First-principles data

Mo [Im-3m], +3% uniaxial strain along [001], other dimensions held
functional: HSE06
density of states N(E) averaged over approximately EF ± 0.2 eV: 0.452 states/eV per atom
average vF: 9.386 10⁵ m/s

cubic Bi1 Nb4 Rh4 Sb3 [P4̄3m]
functional: PET-OMat-S (machine-learned potential)
bulk modulus B0: 134 GPa

cubic Fe1 Mn2 Si1 [F4̄3m]
functional: HSE03
remark: not the ground state; doubtful
V/N: 13.9 Å³ per atom

wolframite-type ScTaO₄, under uniaxial strain of +1% in the [100] direction
functional: r2SCAN
E_strained − E_unstrained: 0.615 meV atom⁻¹
σ_uniaxial (tensile > 0): 1.712 GPa

Cd2GeSiAs4 [I-4], at 6 GPa
functional: HSE06
remark: without LO-TO splitting
ω_max(Γ): 425 cm⁻¹

Ni3Sn-type LaAl3 [P63/mmc]
functional: r2SCAN
resistivity ρ at 300 K: 24.6 μΩ-cm

tetragonal In2 Ni1 [I4/mcm]
functional: HSE12s
calculated E_gap: 0.00 eV

hexagonal Cs1 Ge2 K1 Pd1 [P6̄m2]
functional: SOGGA
remark: without LO-TO splitting
ω_max(Γ): 395 cm⁻¹